Computed values

Compound	Symmetry	Case	Method	Magnetization M [μB per atom]	measured
CoW	No. 221	on the lattice of CoFe	r2SCAN	1.07	-
tetragonal gadolinium orthoniobate	-	-1.2% biaxial strain in the (001) plane	r2SCAN	1.17	-
Sr2FeZnO6	No. 225	at 3 GPa	HSE06	0.40	-
Rh4NiCu5	P3m1	+1% biaxial strain in the (0001) plane, other dimensions held	HISS	0.49	-
B20 MnSi	P213	at 10 GPa	PBEsol	0.41	MnSi (P213) at ambient pressure: saturation moment per atom 0.2 μB (magnetization measurement)
NpBr4	I41/amd	+2.25% biaxial strain in the (100) plane	PBEsol	0.60	-
FeTl2	No. 141	-	optB88-vdW	0.74	-
CoPtPdNi5	No. 123	+0.5% uniaxial strain along [110]	PBEsol	0.71	-
Sc2MnTeO8	No. 65	spins ferromagnetic	PBEsol+SOC	0.25	-
Cr2NiAg	No. 123	on the lattice of Cr2NiCu	HSE03	0.00	-
FeIr6Cu	No. 123	-	r2SCAN	0.59	-
VTiTaO6	No. 102	-	PBEsol+SOC	0.22	-